gaseous WS, name: tungsten monosulfide / binary-encounter-Bethe (BEB) theory on G0W0 levels//ωB97X-D3(BJ) (remark: not checked against measurements; a ground state's spin is unsure) / total ionisation cross section σ_ion for 50 eV electrons 11.1 Å² / total ionisation cross section σ_ion for 70 eV electrons 10.9 Å² / total ionisation cross section σ_ion for 100 eV electrons 10.1 Å² / total ionisation cross section σ_ion for 200 eV electrons 7.49 Å² / total ionisation cross section σ_ion for 500 eV electrons 4.20 Å² / total ionisation cross section σ_ion for 1000 eV electrons 2.50 Å²
H at an interstitial site near the interface between (001)-oriented bixbyite In2O3 and an amorphous Al2O3 overlayer, 0.6 Å into the amorphous Al2O3 from interface 2, bonded to 1 O at charge +1, bonded to 2 Al at charge -1 / HSE06 (remark: one site in one model; this method missed its lab check) / a_iso (1H, atom with the most spin, q = 0) 1280.2 MHz
TaN (tantalum nitride) in P-62m, vacancy-assisted Cr migration, on Ta's site, paired with a vacancy of Ta / RPBE on r²SCAN geometries (remark: the same calculation in r2SCAN missed its lab check; may not be converged with the cell's size) / E_a for diffusion at constant c_v 3.99 eV
tetragonal germanium dioxide, Ga_Ge-Ga_Ge pair, charge 0, spin 1, about Cs symmetry / r²SCAN on HSE06 geometries / total net spin on gallium atoms -0.02 electrons / total net spin on germanium atoms -0.05 electrons / total net spin on oxygen atoms 2.07 electrons
Ge(111), with one Cl on each top Ge atom, after adsorbing 7.2 O per nm², reaction 1/2 O2(g) → O(surface), 1.25 nm² cell / rev-vdW-DF2//r²SCAN+rVV10 (remark: r2SCAN+rVV10 missed its lab check on metals; a rebuilt layer, which a real surface needn't reach) / mean ΔE_rxn from zero up to this coverage -2.13 eV / mean energy change of the reaction on going from 2.4 nm⁻² to this coverage -2.28 eV
a shorted capacitor of polar (Pca21) ZrO2 (001) between Mo(110) electrodes, 8 cation planes thick, bcc Mo strained to fit the film, abrupt single-domain model, polarization counted from cubic fluorite, with 1/2 O removed and 1/2 N added for each outermost cation at its top interface, polarized toward the top interface / r²SCAN+rVV10 (remark: not checked against measurements) / mid-film out-of-plane polarization as a fraction of the bulk value 84 %
HfB2 (hafnium diboride) in P6/mmm, vacancy-assisted Mg migration, on Hf's site, paired with a vacancy of Hf / optB86b-vdW on r²SCAN geometries (remark: not checked against measurements; may not be converged with the cell's size) / vacancy–solute binding energy, positive for attraction -0.34 eV
Ta2N (ditantalum nitride) in P-31m, Bi_N defect, the lowest of the inequivalent sites, rich limits set by the pure elements or spontaneous vacancies, ignoring other compounds / PBEsol on r²SCAN geometries (remark: not checked against measurements) / Bi impurity formation energy in the Ta-rich limit, referenced to bulk Bi 9.03 eV / Bi impurity formation energy in the N-rich limit, referenced to bulk Bi 12.20 eV
the reaction Ru(cymene)(chd)* → Ru(cymene)* + chd* on Ru(0001) precovered with 5.7 CO per nm², 1.59 nm² cell, chd: 1,3-cyclohexadiene, cymene: p-cymene / harmonic transition-state theory on optB88-vdW//rev-vdW-DF2 (remark: the same calculation in rev-vdW-DF2 missed its lab check on clean surfaces' barriers; the barrier may be too high, as the path starts above the reactants' lowest state; the path may rise further; only an estimate, as no saddle converged; may be too fast, as any rise to the separated fragments isn't counted) / log10 k_fwd (s⁻¹) at 200 °C -4.2 / log10 k_fwd (s⁻¹) at 300 °C -1.1 / log10 k_fwd (s⁻¹) at 400 °C 1.1
InP (indium phosphide), O_P-V_In pair, charge -1, spin 1/2, about Cs symmetry, nucleus: P with 4 In at 2.56 to 2.57 Å, 4.05 Å from the atom with the most spin / r²SCAN on HSE06 geometries / net spin within the atom's Voronoi cell 0.041 electrons
CoSi2 in Fm-3m, cleavage through a sheet of Ir on Co sites in the (111) plane, fluorite-type structure, 2.05 Ir per nm² or 1 per 4 primitive cells of the plane, neutral cell, cut between atomic planes 1.53 Å apart, with Si outermost on both sides / PBEsol on rescaled r²SCAN geometries (remark: not checked against measurements) / change in relaxed ideal work of fracture per Ir atom (energy at the new surface minus that in the bulk, negative if embrittling) -0.43 eV / relative change in relaxed cleavage energy compared with the pristine crystal -4.1 % / energy per unit cross-sectional area to cleave into two relaxed surfaces 3.28 J/m^2
non-crystalline In-Ga oxide of metal composition In:Ga = 3:1, In atom (bonded to 6 O at 2.06 to 2.36 Å), defect-free, quenched sample 8 / r²SCAN (remark: such values missed their lab check, which had only other elements; a learned potential made the glass) / C_Q (e²qQ/h) of ¹¹⁵In -206 MHz / electric-field-gradient (EFG) asymmetry η 0.60
AlN (aluminum nitride), C_N-V_N pair, charge 0, Cs symmetry / RPBE at r²SCAN's lattice / average distance between the defect C atom and 3 neighboring Al atoms 1.886 Å
a-InGaZnO (In:Ga:Zn = 3:2:1), In atom (bonded to 6 O; 3.61 Å from the defect) at an O vacancy (charge +2; the missing O was bonded to 2 In, 1 Ga and 1 Zn; nearest metals In at 2.3 Å, In at 2.3 Å, Ga at 2.3 Å, Zn at 2.4 Å and Ga at 3.6 Å) / HSE06 on r²SCAN geometries (remark: such values missed their lab check, which had only other elements; a learned potential made the glass; includes a lasting rearrangement of the glass) / C_Q (e²qQ/h) of ¹¹⁵In 226 MHz
adsorbate-free Mo (110) facet, C atom (bonded to 2 H, C and Si) of intact adsorbed Si(nPr)(OMe)3, coverage 0.65 per nm² / r²SCAN on r²SCAN+rVV10 geometries (remark: at best metastable, as a reacted form is lower) / ground-state Bader charge of C -0.76 e
a-InGaZnO (In:Ga:Zn = 1:3:6) with one O atom replaced by F, at an O site originally bonded to Ga at 1.93 Å, Zn at 1.96 Å, Zn at 1.99 Å, Zn at 2.05 Å / HSE06 (relaxed in HSE06) (remark: a learned potential made the glass; not checked against measurements; one site in one model; includes a lasting rearrangement of the glass) / O vacancy filling energy relative to ½F2 (q = 0 empty, q = +1 filled, E_F at the CBM, negative if exothermic) -4.81 eV / O vacancy filling energy relative to ½F2 (q = +2 empty, q = +1 filled, E_F at the CBM, negative if exothermic) -4.66 eV
SiH3CH3(a) → SiH2CH3(a) + H(a) on Si-terminated NbSi2(10-12) predosed to a coverage of 16.3 F atoms/nm², 1.53 nm² cell / optB88-vdW//rev-vdW-DF2 (remark: the same calculation in rev-vdW-DF2 missed its lab check on clean surfaces' barriers; the layer has a lower arrangement that the search missed; the surface itself rearranges; the layer rearranges into a higher form than its reference, and a lower one may exist; may include a further rebuilding of the surface; it binds differently on the clean surface) / ΔΔE_TS (covered − clean, each vs. gas phase) 1.90 eV
the gas-phase ligand exchange ScCl3 + SiF4 → ScCl2F + SiClF3 / PW6B95-D3(BJ)//ωB97X-D3(BJ) (remark: not checked against measurements) / molar reaction enthalpy Δ_rH at T = 298 K 36.8 kJ mol⁻¹
amorphous In-Zn oxide (In:Zn = 1:3), Zn atom (bonded to 4 O; 2.59 Å from the defect) at interstitial H (charge +1; as a hydroxyl; nearest metals Zn at 2.4 Å, Zn at 2.4 Å, Zn at 2.6 Å, Zn at 2.6 Å and In at 2.6 Å) / r²SCAN (remark: not checked against measurements; a learned potential made the glass; without the cell's charged background, about 0.2 eV higher per unit of positive charge; with the core hole its sign may differ) / initial-state Zn 1s core-level binding energy shift relative to the Zn average in the defect-free film 0.35 eV / Zn 1s binding energy shift without final-state effects, relative to the same atom in the absence of the defect -0.03 eV
vapor-phase conversion of WH2Cl4 and BH3 into WH3Cl3 and BH2Cl by exchange of ligands / PW6B95-D3(BJ)//ωB97X-D3(BJ) (remark: not checked against measurements) / molar reaction enthalpy Δ_rH at T = 298 K -54.8 kJ mol⁻¹
ion-pair process e⁻ + FeF(CO)3 → [FeF(CO)2]⁻ + [CO]⁺ + e⁻ (gas phase) / CCSD(T)//ωB97X-D3(BJ) (remark: not checked against measurements; some of this molecule's thresholds have a large triples correction; a ground state's spin is unsure) / thermodynamic threshold energy at 0 K 12.90 eV
pyridine adsorbed on fluorinated α-Al2O3(0001), with 5.1 terminal F and 5.1 bridging F per nm², coverage 0.73 per nm², intact / r²SCAN+rVV10 (remark: a bond of the surface opens) / substrate deformation energy E_def,sub 1.65 eV / adsorbate contribution to the deformation energy 0.04 eV / interaction energy of the deformed adsorbate and surface -3.63 eV / nonlocal dispersion contribution to the adsorption energy -0.38 eV
non-crystalline In-Ga oxide of metal composition In:Ga = 1:5, O atom (bonded to 3 Ga; 3.60 Å from the defect) at an O vacancy (charge +2; the missing O was bonded to 1 In and 2 Ga; nearest metals In at 2.3 Å, Ga at 2.5 Å, Ga at 2.9 Å, Ga at 3.1 Å and Ga at 3.3 Å) / r²SCAN (remark: such values missed their lab check; a learned potential made the glass; includes a lasting rearrangement of the glass) / ¹⁷O QCC (C_Q) 6.05 MHz / electric-field-gradient (EFG) asymmetry η 0.43
the gas-phase abstraction Ga(C2H5)3 + Cl → Ga(CH3CH)(C2H5)2 + HCl / ωB97X-D3(BJ) / Hirshfeld charge of Ga in the first product 0.46 e / length of the newly formed Cl–H bond in the second product 1.28 Å / Mayer bond order between the newly bonded Cl and H atoms in the second product 0.99 / Hirshfeld charge on Cl in the second product -0.13 e